Computed values

At the PBEsol level, cubic LaIn₃ [Pm-3m, no. 221] (on the lattice of LuIn3) shows a wavenumber of the lowest-lying optical phonon at the Brillouin zone centre (negative if imaginary) of 97.61 1/cm.
At the PET-MAD-S 1.6 (machine-learned potential) level, CdI2-type rhodium ditelluride (+2.4% biaxial strain in the (0001) plane, other dimensions held) shows a wavenumber of the lowest-lying optical phonon at the Brillouin zone centre (negative if imaginary) of 103.0 1/cm.
According to r²SCAN, trigonal Sc₂InN₃ [P-3m1, no. 164] (on the lattice of Sc2GaN3) has a wavenumber of the lowest-lying optical phonon at the Brillouin zone centre (negative if imaginary) of 156.5 1/cm, a mean electronic dielectric constant ε_∞ of 8.152, a directionally averaged long-wavelength refractive index of 2.855 and a birefringence Δn (n_e − n_o) of -0.080.
At the PET-MAD-S 1.6+D3(BJ) (machine-learned potential) level, HfZrF8 [C222] shows a wavenumber of the lowest-lying optical phonon at the Brillouin zone centre (negative if imaginary) of 105.3 1/cm.